Calculated properties

1. gas-phase metathesis reaction Sb(N(CH3)2)3 + Si2H6 ⟶ SbH(N(CH3)2)2 + CH3N(CH3)SiH2SiH3: transition-state theory with Eckart tunneling on r²SCAN-D4//ωB97X-D3(BJ) (remark: not checked against measurements) log10 of the rate constant in cm³ molecule⁻¹ s⁻¹ (100 °C, high-pressure limit) -22.5, log10 of the rate constant in cm³ molecule⁻¹ s⁻¹ (200 °C, high-pressure limit) -21.0, log10 of the rate constant in cm³ molecule⁻¹ s⁻¹ (300 °C, high-pressure limit) -20.0, log10 of the rate constant in cm³ molecule⁻¹ s⁻¹ (400 °C, high-pressure limit) -19.3